First-principles data

According to r2SCAN+D3(BJ)-ATM, NbVO5 [Ama2, #40] (+3.6% equibiaxial strain in (001)) has a static dielectric constant κ of 12.

According to PET-OMat-S (machine-learned potential), HfCuIn [P63mc, #186] has a ΔEf of -0.2 eV atom⁻¹.

At the r2SCAN level, BaZnO2 [P3121, #152] (-3.6% [0001] uniaxial strain) shows a strain energy Es of 6.400 meV atom⁻¹ and an axial stress under uniaxial loading (tensile positive) of -3.382 GPa.

At the HSE06 level, TaZn3 [P4/mmm, #123] (remark: without LO-TO splitting) shows a highest Γ-point phonon frequency of 203 cm⁻¹.